DFT results

Task: estimate the ωB97M-V/SMD//B3LYP-D4 with no outer waters result for [FeCl$_{3}$(H$_{2}$O)$_{3}$](aq) (distorted octahedral, sextet).
Answer: lowest Wiberg index of any iron–chlorine bond 0.51, largest WBI among the Fe–Cl bonds 0.52, lowest Fe–OH2 Wiberg bond index 0.15 and largest Fe–O(water) Wiberg bond index 0.16